Simulation summary

Cd2ZnTe3(11-20) surface (space group P3m1), film 9.2 angstroms in thickness by DFT-PBE → CBM depth below vacuum 3.84 eV